First-principles data

We ran PBEsol on InAl2P3 (Pmm2) (+3% uniaxial strain along [010]) and found that its calculated smallest direct gap is 1.289 eV.

When Y₂HfTiO₇ (#8) (+1% isotropic strain within the (100) plane) is calculated with PW91, the calculated smallest direct gap is 4.344 eV.

When ordered Mg₀.₅Zn₀.₅Se (#186) (+1.2% isotropic strain within the (0001) plane) is calculated with PBE, the calculated smallest direct gap is 1.432 eV.

When ordered GeSe₀.₅Te₀.₅ (#11) (strained +1.2% in shear between [010] and [100]) is calculated with HSE06@PBE, the calculated smallest direct gap is 0.523 eV.